Simulation summary

rhombohedral ordered In0.6Ga0.4As0.8Sb0.2 [#160]
functional: DFT-r2SCAN
ΔH_f: -0.32 eV per atom

tetragonal ZrVN2 [#141], substitutional Co on the vanadium site (Co_V), sublattice concentration 1/8
functional: DFT-HSE06
remark: not the ground state
electronic DOS in a window of about ±0.4 eV centered on the Fermi energy: 0.213 states/eV per atom
spin polarization around the Fermi energy: 21.56 %
net spin magnetic moment per cell: 18.11 μB
largest single-site spin moment (m_max): 2.154 μB